Computed values

Compound & Space group & Case & Theory & Electron work function [eV] \\
\hline
Ca-Zn compound CaZn$_{5}$ & P6/mmm & (10$\bar{1}$1) face, terminated by Zn over Zn and Zn & DFT (r2SCAN) & 4.3 \\
scandium carbide (Sc$_{2}$C) & P$\bar{3}$m1 & (01$\bar{1}$3) face, terminated by Sc over C & DFT (r2SCAN) & 3.1 \\
La$_{10}$Si$_{8}$O$_{3}$ (10$\bar{1}$0) surface & P6/mmm & terminated by half a plane of La$_{2}$O$_{2}$ over La & DFT (r2SCAN) & 2.3 \\
TaNb2Mo3 & P4/mmm & (001) surface, ending in half a plane of Nb over Mo and Nb & DFT (r2SCAN) & 3.5 \\
Co-Ni compound CoNi$_{4}$ & R$\bar{3}$m & (10$\bar{1}$1) face, terminated by Ni over Ni and Co & DFT (r2SCAN) & 4.6 \\
Fe3AlSi2 & P4/mmm & (001) surface, ending in half a plane of Si over Fe & DFT (r2SCAN) & 4.7 \\
Mn2YBaO5 & P4/mmm & (100) facet, Mn2O3-terminated, with BaYO2 beneath & DFT (r2SCAN) & 4.4 \\
Fe-Co compound Fe$_{7}$Co & Im$\bar{3}$m & (1 1 0) face, terminated by Fe$_{3}$Co over 4 Fe & DFT (r2SCAN) & 4.9 \\
manganese vanadium germanide (Mn$_{2}$VGe) & Fm$\bar{3}$m & (1 1 1) face, terminated by half a plane of Mn over Ge & DFT (r2SCAN) & 3.9 \\
SrPtSb & P-6m2 & (10-10) surface, ending in half a plane of Sr over Pt & r²SCAN+rVV10 & 2.1 \\
LaZn2Al & Cmcm & (110) surface, ending in La over Al & DFT (r2SCAN) & 3.1 \\
rhodium molybdenum oxide (Rh$_{2}$MoO$_{6}$) & P4$_{2}$/mnm & (1 1 0) face, terminated by O (out of 3 O) over 2 O (out of 3 O) and Rh$_{4}$Mo$_{2}$O$_{6}$ & DFT (r2SCAN) & 6.1 \\
vanadium germanide (V$_{5}$Ge$_{3}$) & P6$_{3}$/mcm & (10$\bar{1}$1) face, terminated by half a plane of V over Ge, V, VGe, V, Ge, 2 V and Ge & DFT (r2SCAN) & 4.2 \\
Ti5In2Sn & I4/mmm & (001) surface, ending in 2 Ti over TiSn & DFT (r2SCAN) & 4.0 \\
MnFe5 & Amm2 & (001) surface, ending in Fe over Fe, Fe, Fe and Fe & DFT (r2SCAN) & 4.3 \\
In3S4 & Fd-3m & (100) surface, ending in In over 2 S & DFT (r2SCAN) & 3.7 \\